Calculated properties

r2SCAN meta-GGA predicts that As-site Bi (8-fold site) in WAs$_{2}$ (C2/m, no. 12) (1 out of 24) has a DOS near E$_{F}$ (about ±0.4 eV) of 0.389 states/eV per atom.
r2SCAN meta-GGA predicts that Ta$_{5}$WSn$_{2}$ (P-4m2, no. 115) has a DOS near E$_{F}$ (about ±0.4 eV) of 0.801 states/eV per atom and a mixing energy relative to W$_{3}$Sn and Ta$_{3}$Sn in the Pm-3n structure of -42.29 meV per atom.
r2SCAN meta-GGA gives W (Pm-3n, no. 223) (remark: doubtful) a DOS near E$_{F}$ (about ±0.4 eV) of 0.358 states/eV per atom.
r²SCAN-L predicts that neutral interstitial N in Ni$_{4}$Ga$_{3}$Ge (R3, no. 146) (supercell of 32 atoms) has a DOS near E$_{F}$ (about ±0.4 eV) of 0.330 states/eV per atom.
r2SCAN meta-GGA predicts that a neutral Bi vacancy defect in Ag$_{3}$GaBi$_{3}$S$_{8}$ (R-3m, no. 166) (supercell of 30 atoms) has a DOS near E$_{F}$ (about ±0.4 eV) of 0.473 states/eV per atom.
vdW-DF3-opt2 gives PtAuAg$_{2}$ (Pmm2, no. 25) a DOS near E$_{F}$ (about ±0.4 eV) of 0.384 states/eV per atom.
r2SCAN meta-GGA predicts that Ru-site Co (site 1 of 2) in nine-layer rhombohedral BaRuO$_{3}$ (11.1% Co doping) has a DOS near E$_{F}$ (about ±0.4 eV) of 0.580 states/eV per atom.
MS-B86bl predicts that W substituting for Sn in Pd2Sn (Pnma) (1 in 8) has a DOS near E$_{F}$ (about ±0.4 eV) of 0.474 states/eV per atom.
r²SCAN+SOC gives Ba$_{2}$Pt$_{3}$ZnSi$_{4}$ (C222, no. 21) a DOS near E$_{F}$ (about ±0.4 eV) of 0.454 states/eV per atom.
HSE06 hybrid DFT predicts that CeCr$_{2}$CSi$_{2}$ (P4/mmm, no. 123) has a DOS near E$_{F}$ (about ±0.4 eV) of 0.525 states/eV per atom.
DFT (PBEsol) gives a neutral La vacancy defect (15-fold site) in Mg$_{3}$La$_{4}$ (P2/m, no. 10) (supercell of 28 atoms) a DOS near E$_{F}$ (about ±0.4 eV) of 1.375 states/eV per atom.
DFT (PBEsol) predicts that Pd$_{3}$Se$_{4}$ (C2/m, no. 12) has a DOS near E$_{F}$ (about ±0.4 eV) of 0.487 states/eV per atom, a G$_{H}$ of 26.10 GPa, a Hill Young's modulus E$_{H}$ of 71.68 GPa, a ν (Hill average) of 0.373, an aggregate compressional wave velocity V$_{P}$ of 4.025 km s⁻¹ and a transverse wave speed c$_{T}$ in a polycrystalline solid of 1.810 km s⁻¹.
DFT (PBEsol) predicts that Pt6Ni5P (Immm) has a DOS near E$_{F}$ (about ±0.4 eV) of 1.311 states/eV per atom, a spin polarisation of the electronic states near the Fermi level of -37.97 %, a G$_{H}$ of 73.51 GPa, a Hill Young's modulus E$_{H}$ of 200.5 GPa, a largest atomic spin magnetic moment of 0.676 Bohr magnetons and a ν (Hill average) of 0.363.
DFT (PBEsol) gives Co substituting for V (12-fold site) in V3B2 (P4/mbm) (1 in 18) a DOS near E$_{F}$ (about ±0.4 eV) of 0.448 states/eV per atom, a spin polarisation of the electronic states near the Fermi level of -0.69 %, a total magnetization of the cell of 1.53 Bohr magnetons and a largest atomic spin magnetic moment of 0.959 Bohr magnetons.
r²SCAN+D3(BJ) predicts that Ta-site Nb (next to 3 S and 3 Se) in Hf$_{2}$Ta$_{2}$SSe$_{7}$ (P3m1, no. 156) (1 out of 6) has a DOS near E$_{F}$ (about ±0.4 eV) of 0.349 states/eV per atom.
r2SCAN meta-GGA predicts that Re substituting for Au in NbAu2 (P6/mmm) (16.7% Re) has a DOS near E$_{F}$ (about ±0.4 eV) of 0.752 states/eV per atom.
BEEF-vdW gives Ti$_{3}$Au$_{3}$Zn$_{3}$AlGa$_{2}$ (P-1, no. 2) a DOS near E$_{F}$ (about ±0.4 eV) of 0.658 states/eV per atom and a mixing energy relative to TiAuZnGa and TiAuZnAl in the Pmmm structure of 0.205 meV per atom.
r2SCAN meta-GGA predicts that Ni substituting for Co in hexagonal MnCoGe (P63/mmc) (1 in 12) has a DOS near E$_{F}$ (about ±0.4 eV) of 0.463 states/eV per atom, a spin polarisation of the electronic states near the Fermi level of -11.29 %, a total magnetization of the cell of 51.52 Bohr magnetons and a largest atomic spin magnetic moment of 3.681 Bohr magnetons.
HSE06 hybrid DFT gives a neutral Ga vacancy defect (10-fold site) in CaNi$_{4}$Ga$_{8}$ (C2/m, no. 12) (supercell of 26 atoms) a DOS near E$_{F}$ (about ±0.4 eV) of 0.306 states/eV per atom.
BEEF-vdW gives CaNi2Ga2 (I4/mmm) a DOS near E$_{F}$ (about ±0.4 eV) of 0.595 states/eV per atom.
r2SCAN meta-GGA gives Sb-site In in Hf$_{2}$Ti$_{2}$BiSb (I4mm, no. 107) (1 out of 5) a DOS near E$_{F}$ (about ±0.4 eV) of 0.645 states/eV per atom.
DFT (PBEsol) gives Ni$_{3}$Au$_{2}$CuSn$_{2}$ (Pm, no. 6) a DOS near E$_{F}$ (about ±0.4 eV) of 0.564 states/eV per atom.
r²SCAN+D3(BJ) predicts that neutral In on the Zr site in Zr$_{4}$InGe (P4/mcc, no. 124) (supercell of 24 atoms) has a DOS near E$_{F}$ (about ±0.4 eV) of 0.718 states/eV per atom.
SCAN+rVV10 gives a neutral Sb vacancy defect (4-fold site) in MgLaSb$_{2}$ (P4/nmm, no. 129) (supercell of 32 atoms) a DOS near E$_{F}$ (about ±0.4 eV) of 0.441 states/eV per atom.